Simulation summary

* LaCu2Bi2S2O4 [C2/m]: HISS mean density of states in a window of roughly ±0.4 eV centred on EF 0.237 states/eV per atom
* SrCa2Nb3O9 [P-3m1]: DFT (r2SCAN) (remark: doubtful: the cell and its end members may not have kept one structure) ΔE_mix vs. Pm-3m SrNbO3 and Pm-3m CaNbO3 0.368 meV/atom
* Zr4TiNbN6 [P3m1], neutral vacancy on the Ti sublattice, pure-element reservoirs, 48-atom supercell: MACE-MPA-0 (machine-learned potential) E_f 2.98 eV
* CuAu-ordered CuAlS2, substitutional O on the S site, 1 out of 32: SevenNet-0 (machine-learned potential) substitution energy E_sub -1.55 eV
* Co3Ni [Pm-3m], (111) surface, 4.0 Å film: DFT (r2SCAN) (remark: doubtful) magnetic moment 1.66 Bohr magnetons per atom
* MgWO4 [C2/c], ultrathin sheet, 2-layer-thick film: r2SCAN+D3(BJ) harmonic average of the effective mass of holes over crystal directions 1.034 m₀
* BaSi2 [P6/mmm], substitutional Eu on the Ba site, 1 out of 12: DFT (r2SCAN) substitution energy E_sub -0.03 eV
* Ta4V3Rh [P4/mmm], substitutional Mo on the vanadium site (site 3 of 3), 1 out of 12: hybrid DFT (HSE06) mean density of states in a window of roughly ±0.4 eV centred on EF 0.796 states/eV per atom
* Nb5In2 [C2/m], (100) surface, 9.9 Å film: GAM calculated bandgap 0.00 eV
* InAlPAs [Pmm2], neutral As-on-In antisite (next to 2 As and 2 P), 32-atom cell, from the pure elements: SevenNet-l3i5 (machine-learned potential) E_f 1.17 eV
* TaNbC2 [R-3m]: DFT-PBEsol mean density of states in a window of roughly ±0.4 eV centred on EF 0.337 states/eV per atom
* 4H-SiC [P63mc], substitutional Cl on the C site (site 1 of 2), 1 out of 16: hybrid DFT (HSE06) calculated largest eigenvalue gap in the neighborhood of the Fermi level 1.847 eV, calculated gap between the highest occupied and lowest unoccupied levels 0.000 eV [expt.: undoped SiC (4H, P63mc): band gap = 3.25 eV (300 K)]
* MgCd3Sc6Ag2 [I4mm]: DFT-PBEsol E_f -0.27 eV/atom
* SrMgHfPt2 [I-4m2], Co substituting for Pt, 1 in 10: DFT-PBEsol substitution energy E_sub 2.18 eV
* YFe2CoC [P4/mmm]: hybrid DFT (HSE06) (remark: doubtful) volume 13.9 Å³ per atom
* MgZrSe2 [P63/mmc], (10-10) surface, 9.6 Å film: SG4 electron work function 3.71 eV
* (0001)-oriented Ag8Cu surface [R-3], 13.8 Å slab: DFT (r2SCAN) mean density of states in a window of roughly ±0.2 eV centred on EF 0.307 states/eV per atom
* Sn3Sb2As [I4/mmm]: DFT (r2SCAN) lattice parameter along the a axis 4.261 angstrom, lattice parameter c 18.01 angstrom, mass density 6.849 g/cm3, mean nearest-neighbor separation 2.930 angstrom, minimum nearest-neighbour distance 2.843 angstrom
* (110)-oriented Au5Cu3 surface [P4/mmm], 6.0 Å slab: DFT (r2SCAN) electron work function 4.99 eV
* ScGaO3 [P63/mmc], neutral Sc antisite on the Ga site, pure-element reservoirs, 30-atom supercell: DFT-PBEsol E_f -4.75 eV
* Sr2Ca4La [P3m1], neutral Sr antisite on the La site, pure-element reservoirs, 28-atom supercell: PET-MAD-S 1.6 (machine-learned potential) E_f 0.04 eV
* (101)-oriented Ta6Mo surface [I4/mmm], 9.6 Å slab: DFT-PBEsol surface energy γ 3.00 J m⁻²
* ScPd2Zn3 [P6/mmm], substitutional Au on the Zn site, 1 out of 18: WC mean density of states in a window of roughly ±0.4 eV centred on EF 0.537 states/eV per atom
* Si3Ge2Sn [Cm], (010) surface, 4.0 Å film, hydrogen-capped: DFT-PBEsol VBM depth below vacuum 4.94 eV